formula & symmetry & case & theory & remark & result \\
\hline
rhombohedral Ta$_3$Nb$_2$C$_5$ & R$\bar{3}$m & under biaxial strain of +0.5% in the (0001) plane & PBEsol & - & lattice constant a 3.159 Å; c-axis length 38.36 Å; D$_{calc}$ 11.85 g/cm^3; average nearest-neighbor distance 2.224 Å; minimum distance from Nb to its nearest neighbors 2.226 Å; longest Nb bond length in the first coordination shell 2.237 Å \\
monoclinic Ge$_3$Si$_3$N$_8$ & Pm & under biaxial strain of +1.2% in the (100) plane & MACE-MPA-0 (machine-learned potential) & - & elastic strain energy 3.647 meV atom⁻¹; mean in-plane normal stress in the tension-positive convention 4.168 GPa \\
VPtS4 & P2/m & on the lattice of VPtSe4 & PBE & - & magnetic moment per atom 0.19 μB per atom \\
CrCo4Si2 & Pnma & - & PBE & - & volume 10.9 Å^3/atom \\
Mn4Ga3Al & Pmmm & - & WC & - & density of electronic states g(E) within roughly 0.2 eV on either side of the Fermi level 0.477 states/eV per atom; spin polarization near E$_F$ -26.81 %; maximum site-projected spin moment 2.373 μB \\
HfSn$_3$Se$_8$ & - & 2D sheet, in-plane strain: -2%, biaxial & PBEsol & doubtful & density of electronic states g(E) within roughly 0.2 eV on either side of the Fermi level 0.106 states/eV per atom \\
RbKSe3 & Cmc21 & - & MACE-MPA-0 (machine-learned potential) & - & softest optical mode frequency at q = 0 (negative if unstable) 34.16 1/cm \\
orthorhombic H$_2$MnFeO$_4$ & Pmc2$_1$ & under uniaxial strain of -1.5% in the [010] direction & r2SCAN & - & longest H bond length in the first coordination shell 0.995 Å; avg. transverse strain ε$_T$ 0.361 % \\